We ran hybrid DFT (HSE06) on CuNbO3F in P-1 and found that its bulk modulus in HSE06 is 95 GPa, its shear modulus in HSE06 is 50 GPa and its Young's modulus in HSE06 is 127 GPa.
We ran hybrid DFT (HSE06) on orthorhombic HfAsSe in Immm and found that its bulk modulus in HSE06 is 104 GPa, its shear modulus in HSE06 is 75 GPa and its Young's modulus in HSE06 is 181 GPa.